compound & symmetry & system & method & remark & result \\
\hline
brownmillerite Sr2In2O5 & Ima2 & - & HSE06 & - & theoretical band gap 2.3 eV \\
Bi$_3$Cs$_3$SSe$_3$Te$_2$ & Cm, No. 8 & - & PBEsol & doubtful & hole mass (harmonic mean over directions) 0.760 m_e \\
O$_{12}$Pb$_3$Sr$_4$Zr & P-1, No. 2 & biaxially strained by +0.8% in the (010) plane & LDA & - & theoretical smallest direct gap 1.334 eV \\
AlAsGa$_3$N$_2$Sb & Pmm2, No. 25 & - & HSE06 & doubtful: the cell and its end members may not have kept one structure & energy of mixing from Al4N2AsSb and Ga4N2AsSb in the Pmm2 structure 28.83 meV/atom \\